1. alpha-germanium, substitutional gallium dopant next to a vacancy, at the measured lattice, charge -2, spin 1/2, about Cs symmetry, nucleus: Ge with 4 Ge at 2.45 to 2.52 Å, 2.52 Å from the atom with the most spin, mean of 2 alike: r2SCAN on HSE06 geometries (remark: probably depends on the cell's size; sensitive to the k-mesh; rough, as it's sensitive to the k-mesh; the isotropic part lacks core polarization) ⁷³Ge isotropic HF parameter a -19.6 MHz, anisotropic ⁷³Ge hyperfine coupling constant b (A∥ = a + 2b) -3.24 MHz